We ran r²SCAN on La-doped wurtzite GaN with La on 8.33% of cation sites ((0001) film, -2% biaxial strain, one Ga₄₄La₄N₄₈ SQS) (remark: the same calculation in r2SCAN+rVV10 missed its lab check) and found that its optical permittivity perpendicular to c is 5.68 and its optical permittivity along c is 5.98. When wz-ZnO:Li,Y with 16.7% Li and 16.7% Y as percentages of all cation sites (0 GPa, Zn₃₂Li₈Y₈O₄₈ quasirandom supercell, single configuration) is calculated with LDA (remark: the same calculation in r2SCAN+rVV10 missed its lab check), the optical permittivity perpendicular to c is 4.29 and the optical permittivity along c is 4.35. When wurtzite AlN with Mg on 8.33% of the cation sites and Hf on 8.33% of the cation sites (stress-free, one quasi-random Al40Mg4Hf4N48 cell) is calculated with GGA-PBEsol (remark: the same calculation in r2SCAN+rVV10 missed its lab check), the optical permittivity perpendicular to c is 4.88 and the optical permittivity along c is 5.19. We ran LDA on Lu-doped wurtzite AlN with Lu on 16.7% of cation sites ((0001) film, +2% biaxial strain, one Al₄₀Lu₈N₄₈ SQS) (remark: the same calculation in r2SCAN+rVV10 missed its lab check) and found that its optical permittivity perpendicular to c is 5.00 and its optical permittivity along c is 5.22. We ran LDA on wurtzite AlN with Hf on 12.5% of the cation sites and compensating vacancies on 4.17% of the cation sites (stress-free, one quasi-random Al40Hf6N48 cell) (remark: the same calculation in r2SCAN+rVV10 missed its lab check) and found that its optical permittivity perpendicular to c is 4.92 and its optical permittivity along c is 5.18. We ran r²SCAN on Sc-doped wurtzite GaN with Sc on 41.7% of cation sites ((0001) film, +3% biaxial strain, one Ga₂₈Sc₂₀N₄₈ SQS) (remark: the same calculation in r2SCAN+rVV10 missed its lab check) and found that its optical permittivity perpendicular to c is 5.98 and its optical permittivity along c is 6.17. When Mg-doped wurtzite ZnO with Mg on 66.7% of cation sites (0 GPa, Mg₃₂Zn₁₆O₄₈ quasirandom supercell, single configuration) is calculated with r²SCAN (remark: the same calculation in r2SCAN+rVV10 missed its lab check), the optical permittivity perpendicular to c is 3.16 and the optical permittivity along c is 3.23. When wurtzite GaN with Mg on 16.7% of the cation sites and Zr on 16.7% of the cation sites ((0001) film at +2% biaxial strain, one quasi-random Ga32Mg8Zr8N48 cell) is calculated with GGA-PBEsol (remark: the same calculation in r2SCAN+rVV10 missed its lab check), the optical permittivity perpendicular to c is 6.40 and the optical permittivity along c is 6.58. When wz-GaN:Zn,Si with 4.17% Zn and 4.17% Si as percentages of all cation sites (0 GPa, Ga₄₄Zn₂Si₂N₄₈ quasirandom supercell, single configuration) is calculated with r²SCAN (remark: the same calculation in r2SCAN+rVV10 missed its lab check), the optical permittivity perpendicular to c is 5.34 and the optical permittivity along c is 5.51. When In-doped wurtzite AlN (16.7% of cations replaced), dopants in full columns along [0001] (relaxed lattice, Al₄₀In₈N₄₈ simulation cell) is calculated with r²SCAN (remark: the same calculation in r2SCAN+rVV10 missed its lab check), the optical permittivity perpendicular to c is 4.58 and the optical permittivity along c is 4.77. We ran HSE on wurtzite AlN with Be on 18.8% of the cation sites and compensating vacancies on 6.25% of the N sites (stress-free, one quasi-random Al39Be9N45 cell) (remark: the same calculation in r2SCAN+rVV10 missed its lab check) and found that its optical permittivity perpendicular to c is 4.06 and its optical permittivity along c is 4.23. When wurtzite GaN with Sc on 50% of the cation sites ((0001) film at +1% biaxial strain, one quasi-random Ga24Sc24N48 cell) is calculated with r²SCAN+rVV10 (remark: this method missed its lab check), the optical permittivity perpendicular to c is 5.95 and the optical permittivity along c is 6.20.